Computed values

[DD-PBE0 on HSE06 geometries] monoclinic HfO2, molybdenum interstitial (Mo(i)), charge +1, spin 1/2, about C1 symmetry, nucleus: Mo with 6 O at 2.10 to 2.23 Å and 3 Hf at 2.58 to 2.70 Å, part of the defect and with the most spin (remark: transition-metal guests' couplings missed their lab check; the orbital term is left out, and may be large): isotropic ⁹⁵Mo hyperfine coupling a = -31.1 MHz, axial ⁹⁵Mo hyperfine coupling b (A∥ = a + 2b) = -20.1 MHz